Simulation summary

AM05 predicts that Mg4IrCu in I422 (at 7.5 gigapascals) has a V/N of 16.4 Å³/atom.